Calculations on manganese incorporated on the nickel sublattice at the Σ5 (210) symmetric tilt grain boundary about [001] in CsCl-type NiAl (1.36 solute atoms per nm²) with DFT-PBEsol (remark: not checked against measurements) yield a segregation energy from the same sort of site in bulk NiAl (negative if bound) (most stable site) of -0.20 eV.